Calculated properties

We ran PET-OMAD-S (machine-learned potential) on Pd2AlPb3 (space group Fmm2) and found that its ΔE_f is -0.2 eV atom⁻¹.

We ran PBEsol+DMFT on the Ti-Rh-Co-Tl compound TiRhCoTl (space group I-4m2, tetragonal) (using the TiRhCoCd cell parameters) and found that its largest local d moment surviving at long times in the paramagnet is 0.651 μ_B, its largest instantaneous d-shell moment m_inst is 1.562 μ_B and its QP mass enhancement is 1.874.